First-principles data

When K₂PbSnICl₅ (Pmmm) is calculated with DFT (LDA) (remark: doubtful: it includes the strain energy of another functional's geometry), the E_f is -1.38 eV/atom.
We ran DFT (LDA) on Mn₃PtCo₂Sb₃ (P3m1) (remark: doubtful: it includes the strain energy of another functional's geometry) and found that its E_f is 0.05 eV/atom.
When Y₂MnFePb₂ (P4̄m2) is calculated with PET-OMat-S (machine-learned potential), the E_f is -0.15 eV/atom.
We ran DFT-PBE on SrNi₄Sn₂ (I4/mcm) and found that its E_f is -0.31 eV/atom.
We ran PET-OMAD-S (machine-learned potential) on TaNb₃Bi₄ (Pmm2) and found that its E_f is 0.29 eV/atom.
We ran PET-OMat-S (machine-learned potential) on ScNbNi2 (Pm) and found that its E_f is -0.29 eV/atom.
We ran DFT-PBE on HfZrNb₂Si₈ (Imm2) (remark: doubtful: it includes the strain energy of another functional's geometry) and found that its E_f is -0.49 eV/atom.
When cubic perovskite LiBaF₃ is calculated with DFT (r2SCAN), the E_f is -3.80 eV/atom.
When LiBiZr2O6 (Pmm2) is calculated with MACE-MPA-0+D3(BJ) (machine-learned potential), the E_f is -2.71 eV/atom.
We ran DFT-PBEsol on LiFeSb (P4/nmm) and found that its E_f is -0.22 eV/atom.
When VSbO₂F₂ (C2/c) is calculated with PBE+U, the E_f is -2.57 eV/atom.
When Si₇Ge₄Sn₃ (Cm) is calculated with optB88-vdW, the E_f is 0.10 eV/atom.
When Na₃AsSe₄ (P4̄2₁c) is calculated with PET-OMat-S (machine-learned potential), the E_f is -0.70 eV/atom.
We ran DFT-PBEsol on ZrWO5 (I4mm) and found that its E_f is -2.61 eV/atom.
When TiSiC₂ (P6̄m2) is calculated with rev-vdW-DF2, the E_f is 0.21 eV/atom.
In the lab, RuSi (phase not stated) shows a formation enthalpy of -84.5 kJ/mol (298 K). When B20 RuSi is calculated with vdW-DF-C09, the E_f is -0.65 eV/atom.
We ran PET-OMat-S (machine-learned potential) on Ru3Zr2N5 (R-3m) and found that its E_f is -0.47 eV/atom.
We ran MACE-MPA-0 (machine-learned potential) on Ba₂PbZrO₆ (P4/mmm) and found that its E_f is -2.61 eV/atom.
We ran MACE-MPA-0 (machine-learned potential) on Ag₆PbO₅ (I4mm) and found that its E_f is -0.30 eV/atom.
We ran DFT (LDA) on KNa5S6 (Amm2) and found that its E_f is -0.94 eV/atom.
When CoNi₃Si₈ (Pmmm) is calculated with DFT-PBEsol, the E_f is -0.51 eV/atom.
We ran DFT (r2SCAN) on HfZrN₂ (P6̄m2) (remark: doubtful: it includes the strain energy of another functional's geometry) and found that its E_f is -1.59 eV/atom.
When Li₃SbO₄ (I4/mmm) is calculated with SevenNet-0 (machine-learned potential), the E_f is -1.83 eV/atom.
We ran DFT-PBE on a 2D sheet of Hf₂SSe₃ and found that its E_f is -1.40 eV/atom.
When Pb₂GeSi₅ (Cm) is calculated with DFT-PBEsol, the E_f is 0.29 eV/atom.
We ran DFT (LDA) on Au₅HI₄ (I4/mmm) and found that its E_f is -0.06 eV/atom.
When GaAlO₃ (R3̄c) is calculated with MACE-MPA-0 (machine-learned potential), the E_f is -2.49 eV/atom.
When Cd₄SeTe₃ (C2/m) is calculated with PET-OMAD-S (machine-learned potential), the E_f is -0.31 eV/atom.
We ran r2SCAN+D3(BJ) on CdMg4SeTe4 (R-3m) (remark: doubtful: it includes the strain energy of another functional's geometry) and found that its E_f is -0.95 eV/atom.
We ran vdW-DF-cx on Li2ZrWO6 (R3) and found that its E_f is -2.76 eV/atom.
When K₂Ca₂AsSb (P4mm) is calculated with DFT (LDA), the E_f is -0.87 eV/atom.
We ran AM05 on CdCu₃O₄ (P3m1) and found that its E_f is -0.53 eV/atom.